DFT results

crystal, system, method, remark, ⟨d⟩ of the stretching bonds [Å]
α-cristobalite SiO2(101) with 4.9 single silanols per nm², "band of the Hf-H stretch of HfH bonded to two Cl and two O (one mode per cell) at the reacting site after the step O-HfCl3* + H2 → O-HfHCl2* + HCl (earlier: HfCl4 binds at O-H and loses Cl as HCl), 1.6 nm² cell", DFT (PBEsol), the product may have lower forms, 1.876